DFT results

Within r2SCAN meta-GGA, RuAg2Zn5 (C2/m) (remark: doubtful) is found to have a D(E) averaged from about 0.4 eV below to about 0.4 eV above EF of 0.347 states/eV per atom.